Computed values

With PBEsol ΔSCF on r2SCAN geometries, we obtain for a Sb–Sn defect pair (SbSi–SnSi) in diamond cubic Si (space group Fd3̄m, cubic) (charge +1, atom: Sb with 3 Si at 2.54 Å and 1 Sn at 2.74 Å, part of the defect) (remark: such values missed their lab check, which had only other elements; one k-point can split like atoms by about 0.3 eV) a core-level Sb 3d binding-energy shift (relative to Sb on Si's site at charge +1) of -0.13 eV.